{"compound": "cobaltocene-exposed amorphous HfO2 (6.7 OH·nm⁻²) carrying O-Co(C5H5)* from reaction with O-H*, with CpH released", "system": "reaction Co(C5H5)* + H2 → CoH(C5H5)* + H* (with that H on an atom that held the fragment), 10 Pa gas pressure, 1.19 nm² cell", "method": "transition-state theory on r2SCAN+rVV10", "remark": "not checked against measurements; one patch of a glass that a learned potential made; the precursor's own reaction is doubtful; the product can fall back, so it assumes a further step that takes 1 s; the reference surface relaxed to a lower form; with estimated vibrations", "log10 of the site-normalised net rate (s⁻¹) at 150 °C, parallel reactions not considered": -15.9, "log10 of the site-normalised net rate (s⁻¹) at 250 °C, parallel reactions not considered": -15.1, "log10 of the site-normalised net rate (s⁻¹) at 350 °C, parallel reactions not considered": -14.5, "log10 of the site-normalised net rate (s⁻¹) at 450 °C, parallel reactions not considered": -14.2}